Calculations on bis(ethylcyclopentadienyl)ruthenium adsorbed on a full inhibitor layer of diethyl sulfide (bound by Et2S → C2H5S* + C2H5*; 2.5 per nm²), less one molecule per cell, on bare Ru(0001) (1.57 nm² cell) with r2SCAN+rVV10 (remark: the inhibitors move aside, over an unknown barrier) yield a closest approach of the molecule's C to any surface Ru atom of 2.24 angstrom, a minimum adsorbate–surface Ru–Ru distance of 2.70 angstrom, a shortest Ru–S distance between the molecule and an inhibitor (Ru in the molecule, S in the inhibitor) of 2.35 angstrom, a Δz of the precursor's Ru from the undisturbed layer's top heavy atom, positive above it of -1.6 angstrom and a Q_Bader(adsorbate) of -0.24 e.